Computed values

crystal	system	method	remark	result
clean monoclinic ZrO2(-111) surface	surface Zr atom (bonded to 6 O, and to C of the adsorbate; 1.4 Å below the adsorbate-free surface's top heavy atom) beside intact adsorbed GaMe3, coverage 0.75 × 10¹⁴ cm⁻²	r2SCAN ΔSCF on r2SCAN+rVV10 geometries	its lab check passed, but had no case like this; less sure for a transition metal in a compound	Zr 3d5/2 BE shift from the substrate signal 0.18 eV; Zr 3d5/2 initial-state shift vs. the substrate line 0.17 eV; final-state (screening) contribution to the Zr 3d5/2 binding energy shift from the substrate line 0.01 eV
α-cristobalite SiO2(101) surface with 4.9 single silanol groups per nm²	Zr atom (in C9H17N2O3Zr; bonded to 2 N and 3 C, and to O of the surface) of the adsorbed product of the step O-Zr(C5H5)(NMe2)2* + O3 → O-Zr(NMe2)2(C5H5O3)* (earlier: ZrCp(NMe2)3 binds at O-H and loses NMe2 as HNMe2), coverage 0.61 × 10¹⁴ cm⁻²	r2SCAN ΔSCF on r2SCAN+rVV10 geometries	not checked against measurements; the product may have lower forms; less sure for a transition metal in a compound	Zr 3d5/2 core-level binding-energy shift relative to Zr bonded to 3 N and 5 C in gaseous ZrCp(NMe2)3 0.68 eV; initial-state part of the Zr 3d5/2 shift (relative to Zr bonded to 3 N and 5 C in gaseous ZrCp(NMe2)3) 1.13 eV; final-state (screening) part of the Zr 3d5/2 shift (relative to Zr bonded to 3 N and 5 C in gaseous ZrCp(NMe2)3) -0.45 eV